Q: What does revTPSS give for PbCa3O4 in C2/m (remark: doubtful: it includes the strain energy of another functional's geometry)?
A: The formation energy per atom is -2.50 eV per atom.

Q: What does PBE give for TbTiFe11 in Imm2?
A: The formation energy per atom is -0.07 eV per atom.

Q: What does LDA give for ordered Sn0.5GeSi1.5N4 in C2/m (remark: doubtful: it includes the strain energy of another functional's geometry)?
A: The formation energy per atom is -0.66 eV per atom.

Q: What does LAK give for Cs4Pb3GeBr12 in Im-3m?
A: The formation energy per atom is -1.58 eV per atom.

Q: What does PBE give for Tm3Co11B4 in P6/mmm?
A: The formation energy per atom is -0.39 eV per atom.

Task: estimate the PBEsol result for RuCoAl2 in Fm-3m.
Answer: formation energy per atom -0.64 eV per atom

Q: What does r2SCAN give for Ba10InAl10Sb in Pmm2?
A: The formation energy per atom is -0.45 eV per atom.

Q: What does PBE give for Sr2PbNbO6 in P4/mmm?
A: The formation energy per atom is -2.24 eV per atom.